Calculated properties

1. GaN₃Ra₃ in #176: r²SCAN+rVV10 Ra 6d partial density of states at the Fermi level per eV per Ra atom 0.003, Ga 4s partial density of states at the Fermi level per eV per Ga atom 0.00, Ga 4p partial density of states at the Fermi level per eV per Ga atom 0.00, N 2p partial density of states at the Fermi level per eV per N atom 0.045
2. Na3Tl3CoBr8 in R-3m: r²SCAN+U+rVV10 V/N 31.2 Å³/atom
3. Ag3NpCl8 in R-3m: r²SCAN+rVV10 magnitude of ms(Np) with SOC 2.67 Bohr magnetons
4. Ba₁₀Cu₅O₁₇ in #2: r²SCAN incompressibility 85 GPa
5. Ag₃Cl₆Pu in #148: r²SCAN+U onset of opposite-spin states below the top of the valence band 0.57 eV, opposite-spin conduction band edge above the CBM 1.04 eV
6. Cr₂InO₈Tl in #12: r²SCAN principal EFG component Vzz at the Tl site -11.8 ×10²¹ V/m², η of the EFG at Tl 0.21, principal EFG component Vzz at the In site -1.12 ×10²¹ V/m², η of the EFG at In 0.90, magnitude of the In quadrupole coupling constant 20.8 MHz, highest-frequency In NQR line 3.23 MHz
7. Hg₂O₅Re in #2: r²SCAN+rVV10 elastic stiffness C24 6.0 GPa, elastic stiffness C25 4.1 GPa, elastic stiffness C26 -4.2 GPa, elastic stiffness C34 14.7 GPa, elastic stiffness C35 2.6 GPa, elastic stiffness C36 -3.1 GPa
8. Al₄Cu₁₅Zn in #123: r²SCAN worst-axis resistivity scaling figure of merit ρ0 × λ 8.50 ×10⁻¹⁶ Ω m²